DFT results

Q: What does PBE+U give for VY2MgO6 [No. 14]?
A: The energy of formation is -3.41 eV per atom.

Q: What does PBE give for TaTiSi2 [Pmmm]?
A: The energy of formation is -0.39 eV per atom.

Q: What does r2SCAN give for NiPt2ZrGe4 [No. 6] (remark: doubtful: it includes the strain energy of another functional's geometry)?
A: The energy of formation is -0.42 eV per atom.

Q: What does PBEsol give for CuW3Ti2 [No. 5]?
A: The energy of formation is 0.22 eV per atom.

Task: estimate the r2SCAN result for Nb5MoN6 [Amm2] (remark: doubtful: it includes the strain energy of another functional's geometry).
Answer: energy of formation -1.19 eV per atom

Task: estimate the optB88-vdW result for MoTa [No. 221].
Answer: energy of formation -0.19 eV per atom

Task: estimate the PBE result for B2 MoW [No. 221].
Answer: energy of formation -0.01 eV per atom

Task: estimate the PBEsol result for CdZnCa4Li2 [No. 166].
Answer: energy of formation -0.14 eV per atom

In the lab, SiC (β, F-43m) shows a formation enthalpy of -65 kJ/mol (298.15 K).
Task: estimate the PW91 result for SiC [No. 156] (remark: doubtful: it includes the strain energy of another functional's geometry).
Answer: energy of formation 0.52 eV per atom

Q: What does PBEsol give for Sn2InAu [No. 164]?
A: The energy of formation is -0.11 eV per atom.

Task: estimate the PBE result for TiSnPt2S8 [C2/m].
Answer: energy of formation -0.54 eV per atom

Q: What does SCAN give for La2BiO2 [I4/mmm] (remark: doubtful: it includes the strain energy of another functional's geometry)?
A: The energy of formation is -3.00 eV per atom.

Q: What does PBE+U give for LiV4Cd3O12 [R-3]?
A: The energy of formation is -2.07 eV per atom.

Task: estimate the r2SCAN result for WTiLi2O6 [No. 83].
Answer: energy of formation -2.57 eV per atom

Q: What does PBE give for Pd4CoSm4As5 [No. 63]?
A: The energy of formation is -1.00 eV per atom.

Q: What does MACE-MPA-0 (machine-learned potential) give for Mg4As2Se [P4/mmm]?
A: The energy of formation is -0.55 eV per atom.

Q: What does PET-MAD-S 1.6 (machine-learned potential) give for BiTl2SbTe4 [No. 12]?
A: The energy of formation is -0.33 eV per atom.

Task: estimate the PBE result for SrMgH4 [P4/mmm].
Answer: energy of formation -0.23 eV per atom

Task: estimate the r2SCAN result for Pt3IrSi4 [No. 6].
Answer: energy of formation -0.74 eV per atom

Q: What does MACE-MPA-0 (machine-learned potential) give for CdGeSe2 [P-6m2] (remark: doubtful: it includes the strain energy of another functional's geometry)?
A: The energy of formation is -0.22 eV per atom.

Q: What does SevenNet-l3i5 (machine-learned potential) give for In2AuPtGe2 [No. 166]?
A: The energy of formation is -0.26 eV per atom.

Q: What does rev-vdW-DF2 give for Ni3Pt3Fe2 [No. 47] (remark: doubtful: it includes the strain energy of another functional's geometry)?
A: The energy of formation is -0.16 eV per atom.

Task: estimate the PBEsol result for Ca3Ga [Fm-3m].
Answer: energy of formation -0.13 eV per atom

Q: What does LDA give for GaTiCl6 [No. 146]?
A: The energy of formation is -1.58 eV per atom.

Task: estimate the r2SCAN result for VTiO4 [No. 15] (remark: doubtful: it includes the strain energy of another functional's geometry).
Answer: energy of formation -2.94 eV per atom

Task: estimate the AM05 result for ZrSi7C8 [No. 156] (remark: doubtful: it includes the strain energy of another functional's geometry).
Answer: energy of formation -0.15 eV per atom

Task: estimate the PET-MAD-S 1.6 (machine-learned potential) result for AuTe2I [Pmma].
Answer: energy of formation -0.20 eV per atom

Q: What does r2SCAN give for Sn2Se3Te [No. 156] (remark: doubtful: it includes the strain energy of another functional's geometry)?
A: The energy of formation is -0.10 eV per atom.

Q: What does r2SCAN give for MoReO6 [No. 99]?
A: The energy of formation is -1.90 eV per atom.

Task: estimate the PBE result for Ag3Ca3P2As [No. 174].
Answer: energy of formation -0.78 eV per atom

Task: estimate the PET-OMat-S (machine-learned potential) result for YLaS3 [No. 156].
Answer: energy of formation -2.07 eV per atom

Q: What does PBEsol give for NbScP2 [No. 26]?
A: The energy of formation is -1.01 eV per atom.